First-principles data

formula	space group	system	experiment	method	result
Rb2Zr3Te6	C2/m	-	-	r2SCAN	density 5.16 g/cm³; energy above competing phases 1 meV/atom; cohesive energy 4.10 eV/atom; states at Fermi level 0.47 per eV per atom
ScSbS3	P21/m	-	-	r²SCAN+rVV10	density 3.76 g/cm³; energy above competing phases 48 meV/atom; cohesive energy 4.47 eV/atom
caesium pentafluorotellurate(IV)	Pnma	-	density = 4.12 g/cm³ (orthorhombic, single crystal, measured density)	r²SCAN+rVV10	density 4.47 g/cm³; energy above competing phases -48 meV/atom; cohesive energy 3.73 eV/atom
SrBi2	Cmcm	-	-	r²SCAN+rVV10	density 8.41 g/cm³; energy above competing phases -10 meV/atom; cohesive energy 3.07 eV/atom; states at Fermi level 0.29 per eV per atom
HfV2O7	Pa-3	-	-	r2SCAN	density 3.73 g/cm³; energy above competing phases -43 meV/atom; cohesive energy 6.48 eV/atom
Hf3O3N2	Cmcm	-	-	r2SCAN	density 9.10 g/cm³; energy above competing phases 25 meV/atom; cohesive energy 7.61 eV/atom
BaSbO3	R-3	-	-	r2SCAN	density 6.68 g/cm³; energy above competing phases 69 meV/atom; cohesive energy 4.82 eV/atom
Ti5Bi	Cmmm	-	-	r²SCAN+rVV10	density 6.76 g/cm³; energy above competing phases 21 meV/atom; cohesive energy 4.64 eV/atom; states at Fermi level 0.84 per eV per atom
CsBiCl4	Cmc21	-	-	r²SCAN+rVV10	density 3.94 g/cm³; energy above competing phases 34 meV/atom; cohesive energy 3.07 eV/atom
ordered Zr0.75Ti0.25N	Pm-3m	-	-	r2SCAN	density 6.80 g/cm³; energy above competing phases 63 meV/atom; cohesive energy 7.00 eV/atom; states at Fermi level 0.37 per eV per atom
GdCu4Au	F-43m	-	-	r2SCAN	density 11.31 g/cm³; energy above competing phases -17 meV/atom; cohesive energy 4.15 eV/atom; states at Fermi level 0.49 per eV per atom
BaPd2Al3	Cmcm	-	-	r²SCAN+rVV10	density 5.96 g/cm³; energy above competing phases -6 meV/atom; cohesive energy 4.46 eV/atom; states at Fermi level 0.39 per eV per atom
SrAu2Se2	I41/amd	-	-	r2SCAN	density 7.88 g/cm³; cohesive energy 3.70 eV/atom
MnGa2S4	I-4	-	MnGa2S4 (α, C2/c): density = 3.6 g/cm³ (X-ray density)	r²SCAN+rVV10	density 3.57 g/cm³; energy above competing phases -16 meV/atom; cohesive energy 4.04 eV/atom
As2TeSe6	C2/m	-	-	vdW-DF3-opt2	density 5.79 g/cm³; energy above competing phases 64 meV/atom; states at Fermi level 0.42 per eV per atom
Ba2SrSc2O6	I4/mmm	-	-	r2SCAN	density 5.18 g/cm³; energy above competing phases -5 meV/atom; cohesive energy 6.16 eV/atom
Zr8C4O3	C2/m	-	-	PBEsol	density 6.98 g/cm³; energy above competing phases 44 meV/atom; states at Fermi level 0.34 per eV per atom
Dy3CoGe3	C2/m	-	-	r2SCAN	density 8.85 g/cm³; energy above competing phases 2 meV/atom
cobalt arsenide sulfide	P213	-	density = 6330 kg/m³ (cobaltite)	r2SCAN	density 6.41 g/cm³; energy above competing phases 12 meV/atom; cohesive energy 3.97 eV/atom
iron distannide	Fddd	-	-	r2SCAN	density 8.25 g/cm³; energy above competing phases 159 meV/atom; cohesive energy 3.57 eV/atom; states at Fermi level 0.40 per eV per atom
Bi3Se2	R-3m	-	-	r²SCAN+rVV10	density 8.69 g/cm³; energy above competing phases 76 meV/atom; cohesive energy 2.83 eV/atom; states at Fermi level 0.53 per eV per atom
Zr7RhPd16Ga8	Fm-3m	no spin	-	r2SCAN	density 9.60 g/cm³; cohesive energy 4.85 eV/atom; states at Fermi level 0.694 per eV per atom
AgGa5Se4S4	P-42m	-	-	r2SCAN	density 4.58 g/cm³; cohesive energy 3.47 eV/atom
Ba2AgInO4	P4/mmm	-	-	r2SCAN	density 6.27 g/cm³; energy above competing phases 14 meV/atom; cohesive energy 4.64 eV/atom
La5InSe4	I4/m	-	-	r²SCAN+rVV10	density 6.32 g/cm³; energy above competing phases 26 meV/atom; cohesive energy 5.39 eV/atom; states at Fermi level 0.42 per eV per atom
zinc-blende Ge0.5Si0.5	-	-	-	r2SCAN	density 3.92 g/cm³; energy above competing phases 14 meV/atom; cohesive energy 4.26 eV/atom
Ca2LaTaO6	Pc	-	-	r²SCAN+rVV10	density 6.10 g/cm³; energy above competing phases -10 meV/atom; cohesive energy 6.91 eV/atom
W23Rh48Si	Pm	-	-	r2SCAN	density 14.89 g/cm³; energy above competing phases 18 meV/atom; cohesive energy 6.50 eV/atom; states at Fermi level 0.40 per eV per atom
monoclinic lithium zirconium oxide	C2/c	no spin	Li2ZrO3 (C2/c): density = 4.15 g/cm³	r2SCAN	density 4.19 g/cm³; cohesive energy 5.85 eV/atom
Ce2NiAl4Ge2	I4/mmm	-	-	r2SCAN	density 5.61 g/cm³; energy above competing phases 11 meV/atom; cohesive energy 4.52 eV/atom; states at Fermi level 0.42 per eV per atom
Gd3ScO	Pm-3m	-	-	r2SCAN	density 7.42 g/cm³; energy above competing phases 116 meV/atom; cohesive energy 4.96 eV/atom; states at Fermi level 0.98 per eV per atom
Fe5Pt3	P4/mmm	-	-	r2SCAN	density 13.36 g/cm³; energy above competing phases 19 meV/atom; cohesive energy 5.30 eV/atom; states at Fermi level 0.62 per eV per atom